DFT results

Formula & Space group & System & Method & Remark & Result & expt. \\
\hline
Ca$_{2}$N$_{2}$S & #15 & +1.6% uniaxial strain along [010] & SevenNet-l3i5 (machine-learned potential) & - & strain-induced change in total energy 0.486 meV atom⁻¹; uniaxial stress (tension positive) 0.560 GPa & - \\
beryllium cadmium telluride (BeCd$_{3}$Te$_{4}$) & #121 & - & r²SCAN & - & lowest zone-center optical phonon frequency (negative if imaginary) 41.95 cm-1; directionally averaged lattice thermal conductivity κ$_{L}$ at 300 K 4.617 W/m-K; lattice thermal conductivity perpendicular to the c axis at 300 K 4.848 W/m-K; κ$_{ph}$ ∥ c at 300 K 4.155 W/m-K; mean phonon thermal conductivity κ$_{ph}$ at 300 K, excluding phonon-isotope scattering 4.718 W/m-K & - \\
LaCu$_{4}$Zn$_{2}$ intermetallic & #139 & - & PET-OMat-S (machine-learned potential) & - & formation enthalpy -0.21 eV/atom & - \\
CuGaSTe & P-3m1 & - & rVV10 & without LO-TO splitting & ω$_{max}$(Γ) 298 cm-1 & - \\
cesium potassium fluoride (CsK$_{4}$F$_{5}$) & #12 & - & HSE06+BSE & - & lowest direct exciton binding energy 1.414 eV; spectral position of the lowest-energy bright exciton 6.505 eV; real part of the complex refractive index at 589 nm with excitonic effects 1.487 & - \\
CaZrGeO$_{5}$ & #2 & - & SevenNet-l3i5 (machine-learned potential) & - & formation enthalpy -2.71 eV/atom & - \\
zinc-blende CdSe & F-43m & - & PBEsol & without LO-TO splitting & ω$_{max}$(Γ) 167 cm-1 & zone-centre TO phonon = 169 cm⁻¹ (zincblende, 300 K) \\
scandium gallium nitride (Sc$_{5}$GaN$_{6}$) & #10 & - & r²SCAN & - & formation enthalpy -1.83 eV/atom & - \\
Ni$_{8}$Ga intermetallic & #139 & - & HSE06 & - & density of electronic states g(E) within roughly 0.2 eV on either side of the Fermi level 0.257 states/eV per atom; DOS spin polarization near E$_{F}$ -10.95 %; highest spin moment of any atom 0.834 μ_B & - \\
yttrium gallium fluoride (YGaF$_{6}$) & #225 & - & SevenNet-0 (machine-learned potential) & - & arithmetic mean of the Voigt and Reuss shear moduli 36.70 GPa; Hill Young's modulus E$_{H}$ 97.32 GPa; elastic constant C$_{11}$ 218.0 GPa; elastic constant C$_{12}$ 30.61 GPa; elastic constant C$_{44}$ 17.23 GPa; Poisson's ratio (Hill) 0.326 & - \\
BaPdSbO₆ & P312 & - & PBEsol & - & lowest zone-center optical phonon frequency (negative if imaginary) 90.10 cm-1 & - \\
TaW3Ru2 & Cmmm & on the lattice of TaW3Ag2 & r²SCAN & - & mean nearest-neighbor separation 2.730 angstrom; average of the 14 shortest interatomic distances from the Ru site 2.957 angstrom & - \\
PtNiO4 & P2/m & - & r²SCAN+D3(BJ) & - & atomic volume 10.7 Å^3/atom & - \\
HfMo$_{3}$C$_{2}$N$_{2}$ & #164 & - & PBEsol & - & bulk modulus B$_{0}$ 332 GPa & - \\
AlInSi$_{2}$S$_{6}$ & #8 & +2.4% uniaxial strain along [100] & MACE-MPA-0+D3(BJ) (machine-learned potential) & - & atomic volume 21.2 Å^3/atom & - \\
Au$_{2}$AgCuIn$_{2}$ intermetallic & #115 & - & r²SCAN-L & - & formation enthalpy -0.04 eV/atom & - \\